Simulation summary

- Ca2PdZn3 (space group R-3m, no. 166): MACE-MPA-0 (machine-learned potential) E_f -0.44 eV per atom
- K2Pb2O3 (space group I213, no. 199): HSE06 theoretical electronic band gap 2.41 eV
- RuCuAl6 (space group Fm-3m, no. 225): PET-OMAD-S (machine-learned potential) (remark: without LO-TO splitting) highest phonon wavenumber at q = 0 (without LO–TO splitting) 408 cm^-1
- Ti2AlN (space group R-3m): PBEsol electrical resistivity at 300 K 21.3 uOhm cm; vs experiment: Ti2AlN (P63/mmc): resistivity 34.3 μΩ cm (300 K, residual resistivity ratio 2.8)
- Hf2AlN (space group C2/m, no. 12): HSE06 volume 15.7 Å^3/atom
- CdInGaSe2Te2 (space group C2, no. 5), uniaxial [001] strain of +2.4%: PBEsol lowest zone-center optical phonon frequency (negative if imaginary) 48.16 cm^-1
- Rh2Al2Sn (space group P-3m1, no. 164): r2SCAN+SOC E_f -0.68 eV per atom
- AuS2Cl (space group C2221, no. 20): rVV10 E_f -0.27 eV per atom
- Mg5Y3 (space group I4/mmm, no. 139): r2SCAN ρph(300 K) in the ab plane 42.28 uOhm cm, c-axis electron-phonon resistivity at 300 K 35.37 uOhm cm, electron-phonon coupling constant λ 0.292, electron mean free path at 300 K 6.425 nm
- silicon mononitride (space group Pnnm, no. 58): r2SCAN lattice parameter a 4.794 angstrom, b lattice parameter 7.210 angstrom, unit cell dimension c 2.886 angstrom, D_calc 2.803 g cm⁻³, mean NN distance 1.739 angstrom, average distance between Si and its 3 nearest neighbours 1.741 angstrom; vs experiment: SiN (phase not stated): density 3.17 g/cm³ (silicocyanogen, (Si2N2)x)
- Al5C3N (space group P63mc, no. 186): WC theoretical minimum direct band gap 1.574 eV
- Zn4Pt2GaSi (space group P-6m2, no. 187): HSE06 E_f -0.51 eV per atom
- α-oxygen (O): MN15-L theoretical electronic band gap 2.48 eV
- Y2PdAg (space group Fm-3m): r2SCAN+rVV10 volume 22.2 Å^3/atom
- PtAg3 (space group Pm-3m), +2% biaxial strain in the (111) plane: LDA average DOS within approximately ±0.2 eV of the Fermi level 0.303 states/eV per atom, strain-induced change in total energy 8.861 meV/atom, avg. in-plane stress (+ = tension) 4.589 GPa
- VNbC (space group R3m): HSE06 E_f -0.49 eV per atom
- ordered Mg0.2Hg0.8S0.2Se0.8 (space group R3m, no. 160): r2SCAN theoretical electronic band gap 0.00 eV
- CsHSe (space group R3m, no. 160): r2SCAN elastic constant C13 7.73 GPa, elastic constant C33 8.52 GPa, elastic constant C44 7.41 GPa, ν_VRH 0.326, aggregate compressional wave velocity VP 2.081 km/s, polycrystalline shear wave velocity 1.057 km/s
- Ag3VTe4 (space group P-43m, no. 215), biaxial ε∥ = -1%, (110) plane: r2SCAN lowest zone-center optical phonon frequency (negative if imaginary) 33.27 cm^-1
- Ti2GeSi (space group Amm2): r2SCAN average DOS within approximately ±0.4 eV of the Fermi level 0.464 states/eV per atom
- Ca2PdH4 (space group I4/mmm, no. 139): r2SCAN (remark: without LO-TO splitting) highest phonon wavenumber at q = 0 (without LO–TO splitting) 1833 cm^-1
- GaB4N4Sb (space group Imm2): RPA@r2SCAN E_f -0.20 eV per atom
- Ag2ZnSn (space group Cmmm, no. 65): BEEF-vdW E_f 0.08 eV per atom
- MgP3 (space group R-3m): r2SCAN theoretical electronic band gap 0.00 eV
- Ca2ScTaO6 (space group Fm-3m, no. 225): r2SCAN+D3(BJ)-ATM E_f -3.40 eV per atom
- coloradoite (mercuric telluride): PBEsol lattice parameter a 6.510 angstrom, D_calc 7.900 g cm⁻³, mean NN distance 2.819 angstrom, average distance between Te and its 4 nearest neighbours 2.819 angstrom; vs experiment: a = 6.41 Å (zincblende (B3)), density 8.07 g/cm³ (coloradoite, natural mineral)
- InGa2PBi2 (space group P3m1): HSE06 (remark: doubtful: it includes the strain energy of another functional's geometry) E_f -0.04 eV per atom
- Li2CdSiSe2STe (space group Cm, no. 8), biaxial ε∥ = +1.6%, (001) plane: SevenNet-l3i5 (machine-learned potential) strain-induced change in total energy 1.696 meV/atom, avg. in-plane stress (+ = tension) 0.666 GPa
- CdPbGe2P4 (space group I-4, no. 82): MS2 (remark: doubtful: it includes the strain energy of another functional's geometry) enthalpy of mixing ΔH_mix from the I-42d end members CdGeP2 and PbGeP2 80.03 meV/atom
- VW2NbC4 (space group Cmmm, no. 65): r2SCAN+SOC (remark: doubtful: it includes the strain energy of another functional's geometry) E_f -0.21 eV per atom
- Cs2AlH5 (space group P4/mmm): PBEsol conduction-band effective mass 0.51 m₀
- Mg4IrCu (space group I422), at 5 GPa: PBEsol (remark: without LO-TO splitting) highest phonon wavenumber at q = 0 (without LO–TO splitting) 328 cm^-1